According to PBEsol on r2SCAN+rVV10 geometries, a freestanding (110)-oriented tetragonal HfO2 (P42/nmc) thin film with a thickness of 6 cation layers (indexed on a 3.6 × 3.6 × 5.2 Å cell, at +3% biaxial strain, bare, held to its symmetry) (remark: not checked against measurements) has an E_rel of the parent bulk at equal strain (ref. unstrained bulk m-phase, P21/c) of 209.5 meV per cation.
At the r2SCAN ΔSCF on r2SCAN+rVV10 geometries level, a C atom (bonded to 3 H and C) of intact adsorbed BuNH2 on Cu(111) (clean surface) (coverage 1.14 per nm²) (remark: not checked against measurements; the hole is probably overscreened in this small cell) shows a core-level C 1s binding-energy shift (relative to C bonded to 3 H and C in gaseous BuNH2, after adding the adsorbate-free surface's work function) of -0.77 eV and a final-state (screening) part of the C 1s shift (relative to C bonded to 3 H and C in gaseous BuNH2, after adding the adsorbate-free surface's work function) of -1.77 eV.
At the harmonic transition-state theory on RPBE//rev-vdW-DF2 level, the reaction H2* + Cl* → HCl* + H* on Ir(111) precovered with 5.8 I per nm² (1.03 nm² cell) shows a log10 of the reverse rate coefficient in s⁻¹ per surface site at 300 °C, for unit coverages of the reacting species of 4.4.
According to DFT (PBEsol), randomly placed Al atoms on Mo sites in Al8Mo3 (space group C2/m) (6.1 per 100 lattice sites, or 22% of the Mo sites) has a typical Mo–Mo nearest-neighbor distance of 3.36 Å, a typical nearest-neighbor distance from Mo to Al of 2.60 Å and a typical Al–Al nearest-neighbor distance of 2.67 Å.